DFT results

When TiTa3Nb4 [P4/mmm] is calculated with DFT (PBEsol), the density of states N(E) averaged over approximately E_F ± 0.2 eV is 1.619 states/eV per atom, the VRH shear modulus G is 42.04 GPa, the isotropic Young's modulus in the Voigt–Reuss–Hill (VRH) scheme is 117.0 GPa, the stiffness matrix element C11 is 230.7 GPa, the stiffness matrix element C12 is 160.7 GPa and the stiffness matrix element C13 is 150.0 GPa.

When CdCo2P2 [I4/mmm] is calculated with r²SCAN+rVV10, the density of states N(E) averaged over approximately E_F ± 0.2 eV is 0.593 states/eV per atom.

We ran DFT-LDA on GePt₃Si₂ [C222] (cell parameters taken from Pt₃PdSi₂) and found that its density of states N(E) averaged over approximately E_F ± 0.2 eV is 0.341 states/eV per atom.

We ran BEEF-vdW on CaScAu2Ga2 [P-3m1] (on the lattice of SrScAu2Ga2) and found that its density of states N(E) averaged over approximately E_F ± 0.2 eV is 0.491 states/eV per atom.

We ran r²SCAN+SOC on FeMnSnV [F4̄3m] (remark: doubtful: a missing or small moment may come from starting with too little spin, or none) and found that its density of states N(E) averaged over approximately E_F ± 0.2 eV is 0.084 states/eV per atom.

When Pd4PtAg4 [I4/mmm] is calculated with DFT (r2SCAN), the density of states N(E) averaged over approximately E_F ± 0.2 eV is 0.463 states/eV per atom.

When LaPdGe2Si [I4mm] (-2% biaxial strain in the (100) plane) is calculated with DFT-LDA, the density of states N(E) averaged over approximately E_F ± 0.2 eV is 0.272 states/eV per atom and the direction-averaged in-plane stress σ_ip (positive for tension) is -3.488 GPa.

We ran DFT-LDA on CoGeTi [P6̄2m] (uniaxial ε_[112̄0] = -3.6%, ε_⊥ = 0) and found that its density of states N(E) averaged over approximately E_F ± 0.2 eV is 0.828 states/eV per atom and its largest atomic spin magnetic moment is 0.001 μB.

When MoNb₃Ru₂ [Cmmm] (under biaxial strain of -1.5% in the (001) plane) is calculated with SOGGA, the density of states N(E) averaged over approximately E_F ± 0.2 eV is 0.705 states/eV per atom, the E_strained − E_unstrained is 9.355 meV per atom and the direction-averaged in-plane stress σ_ip (positive for tension) is -5.820 GPa.

When AuLi₄ [I4/mmm] is calculated with hybrid DFT (HSE06), the density of states N(E) averaged over approximately E_F ± 0.2 eV is 0.299 states/eV per atom.

We ran hybrid DFT (HSE06) on Ge₄PbSn [Imm2] (+2.25% shear, axes [010] and [100]) and found that its density of states N(E) averaged over approximately E_F ± 0.2 eV is 0.096 states/eV per atom, its E_strained − E_unstrained is 1.046 meV per atom and its shear stress is 0.540 GPa.

We ran DFT (PBEsol) on Hf₂RhTi [P4/mmm] and found that its density of states N(E) averaged over approximately E_F ± 0.2 eV is 1.256 states/eV per atom, its Fermi-surface average of v_F is 2.732 10⁵ m/s, its VRH shear modulus G is 57.09 GPa, its isotropic Young's modulus in the Voigt–Reuss–Hill (VRH) scheme is 151.5 GPa, its stiffness matrix element C11 is 210.5 GPa and its stiffness matrix element C12 is 122.8 GPa.

When ε-Au₃In (under biaxial strain of +0.75% in the (001) plane) is calculated with hybrid DFT (HSE06), the density of states N(E) averaged over approximately E_F ± 0.2 eV is 0.271 states/eV per atom and the direction-averaged in-plane stress σ_ip (positive for tension) is 1.080 GPa.

When Ag₃ScSr₂ [P4/mmm] is calculated with HSEsol, the density of states N(E) averaged over approximately E_F ± 0.2 eV is 0.645 states/eV per atom, the VRH shear modulus G is 19.01 GPa, the isotropic Young's modulus in the Voigt–Reuss–Hill (VRH) scheme is 49.63 GPa, the stiffness matrix element C11 is 59.90 GPa, the stiffness matrix element C12 is 38.43 GPa and the stiffness matrix element C13 is 27.53 GPa.

When AuPd₂Pt [P4/mmm] is calculated with PBEsol+SOC, the density of states N(E) averaged over approximately E_F ± 0.2 eV is 1.361 states/eV per atom.

When Ge3C [R3m] is calculated with revTPSS, the density of states N(E) averaged over approximately E_F ± 0.2 eV is 0.158 states/eV per atom and the Fermi-surface average of v_F is 4.644 10⁵ m/s.

We ran LDA (VWN)+SOC on NbRh₂ [Fd3̄m] and found that its density of states N(E) averaged over approximately E_F ± 0.2 eV is 1.438 states/eV per atom.

When GaNiTa [P6̄m2] is calculated with r²SCAN+rVV10, the density of states N(E) averaged over approximately E_F ± 0.2 eV is 0.724 states/eV per atom and the Fermi-surface average of v_F is 2.960 10⁵ m/s.

We ran r²SCAN+D3(BJ)+SOC on BaCa4Cd [P4/mmm] (+3% biaxial strain in the (001) plane) and found that its density of states N(E) averaged over approximately E_F ± 0.2 eV is 0.946 states/eV per atom and its direction-averaged in-plane stress σ_ip (positive for tension) is 0.704 GPa.

When VW₂ [I4/mmm] (+4.5% shear, axes [001] and [110]) is calculated with hybrid DFT (HSE06), the density of states N(E) averaged over approximately E_F ± 0.2 eV is 0.387 states/eV per atom, the Fermi-surface average of v_F is 7.556 10⁵ m/s, the E_strained − E_unstrained is 7.042 meV per atom and the shear stress is 3.335 GPa.

When ScTa₅ [Cmmm] is calculated with vdW-DF, the density of states N(E) averaged over approximately E_F ± 0.2 eV is 1.517 states/eV per atom.

We ran optPBE-vdW on MgP₃ [R3̄m] (cell parameters taken from AlP₃) and found that its density of states N(E) averaged over approximately E_F ± 0.2 eV is 0.387 states/eV per atom.

We ran hybrid DFT (HSE06) on Sc₃SeTe₂ [P3̄m1] and found that its density of states N(E) averaged over approximately E_F ± 0.2 eV is 0.582 states/eV per atom.

When HfIn₅ [Cmmm] is calculated with DFT (PBEsol), the density of states N(E) averaged over approximately E_F ± 0.2 eV is 0.540 states/eV per atom.

When CaSi₂Zn [R3̄m] (cell parameters taken from CaZnGa₂) is calculated with r²SCAN+D3(BJ)+SOC, the density of states N(E) averaged over approximately E_F ± 0.2 eV is 0.381 states/eV per atom and the Fermi-surface average of v_F is 6.757 10⁵ m/s.

When PtRh₅ [P4/mmm] is calculated with hybrid DFT (HSE06), the density of states N(E) averaged over approximately E_F ± 0.2 eV is 0.920 states/eV per atom.

We ran LDA (VWN) on AlCoCu [P4/nmm] and found that its density of states N(E) averaged over approximately E_F ± 0.2 eV is 0.772 states/eV per atom, its spin polarization near the Fermi level is -55.58 % and its largest atomic spin magnetic moment is 1.277 μB.

We ran DFT-LDA on CuSb₂ [Pnnm] and found that its density of states N(E) averaged over approximately E_F ± 0.2 eV is 0.476 states/eV per atom.

When TaAg3Zn2 [P4/mmm] is calculated with r²SCAN+SOC, the density of states N(E) averaged over approximately E_F ± 0.2 eV is 0.383 states/eV per atom.

We ran DFT-LDA on AlMgZr₂ [Pmmm] and found that its density of states N(E) averaged over approximately E_F ± 0.2 eV is 0.795 states/eV per atom and its Fermi-surface average of v_F is 3.323 10⁵ m/s.

We ran LAK on GaSbSn [P3̄m1] (-1.5% [11̄00] uniaxial strain) and found that its density of states N(E) averaged over approximately E_F ± 0.2 eV is 0.011 states/eV per atom.

We ran HSE12 on Ca₂CuS₃ [Immm] and found that its density of states N(E) averaged over approximately E_F ± 0.2 eV is 0.083 states/eV per atom.